DFT results

PBE0-D3(BJ)//ωB97X-D3(BJ) predicts that the gas-phase dissociation GaCp → Ga + Cp (remark: not checked against measurements) has a bond dissociation energy at 0 K of 3.60 eV. HSE06 on r²SCAN geometries gives an O atom (bonded to 3 In and 1 Ga; 2.50 Å from the defect) at an O vacancy (charge +2; the missing O was bonded to 4 In; nearest metals In at 2.2 Å, In at 2.2 Å, In at 2.7 Å, In at 3.4 Å and In at 3.7 Å) in amorphous In-Ga-Zn oxide (In:Ga:Zn = 4:1:1) (remark: such values missed their lab check; a learned potential made the glass; includes a lasting rearrangement of the glass) a ¹⁷O quadrupolar coupling constant C_Q of -2.19 MHz. transition-state theory on r²SCAN on r²SCAN+rVV10 geometries gives one HCl molecule in amorphous organosilicate dielectric (SiCOH) averaging 0.33 methyl groups per silicon atom (simulated as Si₃₀C₁₀O₅₅H₃₀) (remark: not checked against measurements; the glass is a bond-switching model; uncertain by an order of magnitude or more; a real film may be far more permeable; in some cells one of the path's saddles is unconfirmed, so the barrier may be too low, or the top is approximate, as no saddle converged, or what the saddle joins is unconfirmed, or a lower path may be missing) a log10 of the permeation coefficient in mol/(m·s·Pa) (low-pressure limit, 200 °C, median of 5 cells) of -22.6 and a log10 of the permeation coefficient in mol/(m·s·Pa) (low-pressure limit, 400 °C, median of 5 cells) of -20.3. DFT-r2SCAN predicts that polar orthorhombic (Pca21) ZrO2 with Ge on 6.25% of the cation sites and uncompensated vacancies on 1.56% of the O sites (stress-free, one quasi-random Zr30Ge2O63 cell, single domain, axis 1 the long one and 3 along the polarization as counted from fluorite) (remark: not checked against measurements) has an e33 of -1.58 C m⁻², an e31 of -1.90 C m⁻², an e32 of -1.84 C m⁻², an e15 of -0.48 C m⁻² and an e24 of 0.81 C m⁻². r²SCAN+rVV10 gives single K atom on free-standing monolayer 1H-WSe₂ with a V_WSe3 vacancy complex (one W and three neighbouring Se, cut from the upper face) (adsorbed state for incidence from below) (remark: this method missed its lab check) a z coordinate relative to the sheet's mid-plane of -3.28 angstrom. ωB97M(2)//PBE0-D3(BJ) predicts that the gas-phase reaction Sn(tBu)(NMe2)3 + HF → SnF(NMe2)3 + isobutane (remark: not checked against measurements) has a heat of reaction at 298 K (ΔH, negative if exothermic) of -92.2 kJ/mol. transition-state theory on PBEsol with r²SCAN+rVV10's prefactor predicts that an isolated Al adatom on Al(111) with in-surface Si at a concentration of 1/4 ML (remark: not checked against measurements; the added element's arrangement is assumed) has an adatom hop rate per path along the easy diffusion direction at 25 °C of 2.3e+07 s⁻¹, an adatom hop rate per path along the easy diffusion direction at 100 °C of 2.5e+08 s⁻¹, an adatom hop rate per path along the easy diffusion direction at 250 °C of 3.9e+09 s⁻¹ and an adatom hop rate per path along the easy diffusion direction at 400 °C of 1.8e+10 s⁻¹. RPBE on rescaled rev-vdW-DF2 geometries predicts that I in place of one Al atom in the top plane of the Al/Sc-terminated Al3Sc(111) surface (I relaxes off the site) (remark: the same calculation in rev-vdW-DF2 missed its lab check on pure metals) has an energy to replace one aluminum atom with iodine, referred to gaseous HI less half a molecule of H₂ and to solid aluminum of -0.44 eV and a seg. energy (ref. like site at depth 4.9 Å, negative favors this site) of -3.02 eV. DFT-HSE06 gives substitutional defect Hf_W in an unsupported 2H-WS₂ sheet one monolayer thick (remark: the spin is unsure; such sites, shapes and spins missed their lab check) a total spin magnetisation (q = +1) of 1 Bohr magnetons. r²SCAN on r²SCAN+rVV10 geometries predicts that an O atom (bonded to N) of intact adsorbed N2O on Ru(0001), with a quarter layer of O in hcp hollows (2×2) (coverage 0.99 per nm²) (remark: at best metastable, as a reacted form is lower) has an O Bader charge (ground state) of -0.29 e, an atoms-in-molecules (AIM) charge on O with the core vacancy present and its charge counted of -0.30 e and a core-hole-induced increase in the adsorbate's Bader electron count (overestimates CT) of 0.75. ωB97M-V/SMD//B3LYP-D4 with no outer waters gives [Ga(H₂P₂O₇)(H₂O)₄]⁺(aq) (octahedral, singlet, ligand bound by 2 phosphoryl O, protonated at phosphoryl O ×2; ligand, in any protonation state: pyrophosphate) a lowest Wiberg bond order from Ga to the ligand's phosphoryl O of 0.48, a highest Wiberg bond order from Ga to the ligand's phosphoryl O of 0.49 and a Ga–OH₂ bond order (Wiberg) of 0.38. r²SCAN+rVV10 gives a freestanding (211)-oriented antipolar Pbca HfO₂ thin film with a thickness of 5 cation layers (clean surfaces, biaxial strain ε = -3%, indices of the 10.0 × 5.2 × 5.0 Å bulk cell) (remark: the same calculation in HSE06 missed its lab check; the k-mesh can miss a band edge) an ionisation energy from the bulk band edge (mean of both faces) of 7.86 eV.